DFT results

| Crystal | Symmetry | Case | Functional | Remark | Result |
|---|---|---|---|---|---|
| orthorhombic Ag3Al3Li2 | Pmmn, no. 59 | 2 + 2 superlattice | LDA | - | density of electronic states g(E) within roughly 0.4 eV on either side of the Fermi level 0.285 states/eV per atom |
| LaYNi2C4 | Pmm2 | 1 + 1 superlattice | r2SCAN+rVV10 | - | volume per atom 12.9 Å3/atom |
| orthorhombic Cd3STe2 | Imm2, no. 44 | - | PBEsol | - | formation energy -0.44 eV per atom |
| rhombohedral Ni2SeS | R3m, no. 160 | 1 + 1 superlattice | r2SCAN | - | formation energy -0.40 eV per atom |
| hexagonal Au3Ag3Li2 | P-6m2, no. 187 | 1 + 1 superlattice | PET-MAD-S 1.6 (machine-learned potential) | - | volume per atom 16.5 Å3/atom |
| MoVTeSSe2 | P3m1 | 2 + 2 superlattice | rev-vdW-DF2 | - | theoretical density 6.221 g/cm^3; mean nearest-neighbor separation 2.507 Å; lattice parameter a 3.330 Å; lattice constant c 25.82 Å; mean bond length at the S site for 3-fold coordination 2.403 Å; mean bond length at the Te site for 3-fold coordination 2.705 Å |
| tetragonal Sn2Pb2Se2TeS | P4/mmm, no. 123 | 3 + 3 superlattice | SevenNet-l3i5 (machine-learned potential) | - | volume per atom 29.6 Å3/atom |
| trigonal Al2NP | P3m1, no. 156 | - | r2SCAN | doubtful: it includes the strain energy of another functional's geometry | formation energy -0.84 eV per atom |
| GeBrI | - | sheet | GLLB-SC | - | computed E_g 3.80 eV |
| cubic InMnCu2 | Fm-3m, no. 225 | - | PBEsol | - | density of electronic states g(E) within roughly 0.4 eV on either side of the Fermi level 0.379 states/eV per atom; spin polarisation in the vicinity of the Fermi level -16.83 %; maximum site-projected spin moment 3.543 μB |
| monoclinic BiNa2SbS3Te | Cm, no. 8 | 2 + 2 superlattice | PBE | - | computed E_g 0.88 eV |
| Rb2NaAuO | P4/mmm | - | PBEsol | - | formation energy -0.68 eV per atom |
| tetragonal PtNiZr2Ge2 | P-4m2, no. 115 | 1 + 1 superlattice | PBEsol | - | formation energy -0.92 eV per atom |
| MoSTe | - | sheet, two layers, turned 180°, Te over S | LDA | doubtful | ionization potential 6.07 eV |
| orthorhombic In6PNAs4 | Pmm2, no. 25 | 1 + 1 superlattice | PBEsol | - | computed E_g 0.00 eV |
| monoclinic NbTaSb4 | P2/m, no. 10 | 1 + 1 superlattice | PBE | - | computed E_g 0.00 eV |
| monoclinic YLaH2O4 | Pm, no. 6 | 1 + 1 superlattice | PBEsol | - | volume per atom 11.9 Å3/atom |
| tetragonal Zn2Mg2SSeTe2 | P4mm, no. 99 | 1 + 1 superlattice | LDA | - | volume per atom 21.2 Å3/atom |
| tetragonal Sn2CSi | P-4m2, no. 115 | - | r2SCAN+D3(BJ) | - | density of electronic states g(E) within roughly 0.4 eV on either side of the Fermi level 0.095 states/eV per atom |
| monoclinic Mo4S4Se3Te | Pm, no. 6 | - | r2SCAN+D3(BJ) | - | harmonic average of the effective mass of holes over crystal directions 0.926 m_e |
| WSTe | - | sheet, two layers, turned 180°, S over a hollow | MACE-MPA-0+D3(BJ) (machine-learned potential) | - | bilayer E_bind per unit area 0.740 J m-2 |
| hexagonal WTaSe2S2 | P-6m2, no. 187 | 2 + 2 superlattice | r2SCAN | doubtful: it includes the strain energy of another functional's geometry | formation energy -0.92 eV per atom |
| BiSbTe3 | - | sheet, two layers, parallel, Te over a deeper Te | r2SCAN | doubtful | CBM depth below vacuum 4.36 eV |
| hafnium(IV) selenide | - | sheet, two layers, turned 180°, Se over Hf | PBE0@PBE | doubtful | CBM depth below vacuum 4.42 eV |